## tetragonal InAg<sub>2</sub>SrSe<sub>4</sub> in I-42m
r2SCAN+rVV10 results
DOS-weighted average of E − E<sub>F</sub> over occupied Se 4p states: -2.71 eV

## tetragonal Ag<sub>2</sub>LiPS<sub>4</sub> in I-4
HSE06 hybrid DFT results
theoretical smallest valence-to-conduction band separation at the same k-point: 3.24 eV
theoretical energy gap including spin-orbit interaction: 2.85 eV

## monoclinic Zn<sub>2</sub>Co<sub>2</sub>La in C2/m
r2SCAN meta-GGA results
mean atomic volume: 18 Å3/atom

## hexagonal PdRaO<sub>3</sub> in P6<sub>3</sub>/mmc
r2SCAN meta-GGA results
mean atomic volume: 16 Å3/atom

## hexagonal InCu<sub>3</sub>Ni<sub>2</sub> in P6/mmm
r2SCAN meta-GGA results
B<sub>0</sub>: 149 GPa

## triclinic Li<sub>2</sub>KSiF<sub>8</sub> in P-1
r2SCAN meta-GGA results
electron band mass: 10.00 mₑ

## monoclinic V<sub>3</sub>O<sub>5</sub>F in Pm
r2SCAN+U results
G: 94.8 GPa
E: 246 GPa
Poisson coefficient: 0.30
theoretical density: 4.56 g cm⁻³
modulus of hydrostatic compression: 201 GPa
universal elastic anisotropy index: 0.59

## tetragonal PtLa<sub>2</sub>O<sub>4</sub> in I4/mmm
HSE06 hybrid DFT results
theoretical smallest valence-to-conduction band separation at the same k-point: 2.28 eV
theoretical energy gap including spin-orbit interaction: 0.62 eV
theoretical SOC-corrected minimum direct gap: 2.34 eV

## tetragonal Rh<sub>4</sub>MgSr<sub>2</sub>Sb<sub>3</sub> in P-4m2
r2SCAN meta-GGA results
partial DOS of Sr 4d states at E<sub>F</sub> per eV and Sr atom: 0.51
partial DOS of Rh 4d states at E<sub>F</sub> per eV and Rh atom: 0.71
partial DOS of Sb 5s states at E<sub>F</sub> per eV and Sb atom: 0.033
partial DOS of Sb 5p states at E<sub>F</sub> per eV and Sb atom: 0.61

## monoclinic C<sub>6</sub>H<sub>8</sub>Mn<sub>3</sub>O<sub>10</sub>P<sub>2</sub> in P2<sub>1</sub>/c
r2SCAN+rVV10 shifted to the HSE06 gap results
n(0): 1.58
ion-clamped dielectric constant: 2.50
n(589 nm): 1.60
Δn (long-wavelength limit): 0.079
Δn(589 nm): 0.083
V<sub>d</sub>: 59

## Ba3Pd4Bi2Sb2 in P-3m1
r2SCAN+rVV10 results
electric field gradient V<sub>zz</sub> at Bi: -9.59 ×10²¹ V/m²
(V<sub>xx</sub> − V<sub>yy</sub>)/V<sub>zz</sub> at the Bi site: 0.00
unsigned quadrupole coupling constant (QCC) of Bi: 97.9 MHz
highest-frequency Bi NQR line: 16.3 MHz
electric field gradient V<sub>zz</sub> at Sb: -15.5 ×10²¹ V/m²
(V<sub>xx</sub> − V<sub>yy</sub>)/V<sub>zz</sub> at the Sb site: 0.00

## orthorhombic Sn<sub>2</sub>InSbSe<sub>5</sub> in Cmc2<sub>1</sub>
r2SCAN+rVV10 results
electron effective mass along [100]: 0.14 mₑ
electron effective mass along b: 0.50 mₑ
electron m* (∥ c): 0.83 mₑ

## monoclinic Pd<sub>6</sub>RhNb<sub>2</sub> in C2/m
r2SCAN meta-GGA results
average interband ε₂ between 800 and 2500 nm: 51

## tetragonal Al<sub>3</sub>CuCa in I4mm
r2SCAN meta-GGA results
ħω_p: 5.90 eV
RMS Fermi velocity: 8.58 ×10⁵ m/s
figure of merit ρ<sub>0λ</sub>: 12.4 ×10⁻¹⁶ Ω m²
minimum plasma frequency: 5.86 eV
largest intraband plasma frequency: 5.96 eV
product of resistivity and electron mean free path along the most favourable axis: 12.4 ×10⁻¹⁶ Ω m²

## orthorhombic Cu<sub>2</sub>Pt<sub>3</sub>Fe<sub>2</sub> in Cmmm
r2SCAN meta-GGA results
color coordinate L*: 82
CIE a*: 1
CIELAB b* (+ yellow, − blue): 0.00
CIELAB chroma C*: 2

## Cs3NaU3S8 in R-3m
r2SCAN+rVV10 results
electron occupation of the 5p subshell per cesium atom: 6.0
DOS-weighted average of E − E<sub>VBM</sub> over occupied Cs 5p states: -9.35 eV
electron occupation of the 6d subshell per uranium atom: 2.3
electron occupation of the 5f subshell per uranium atom: 2.9
DOS-weighted average of E − E<sub>VBM</sub> over occupied U 5f states: -0.96 eV
electron occupation of the 3p subshell per sulfur atom: 4.7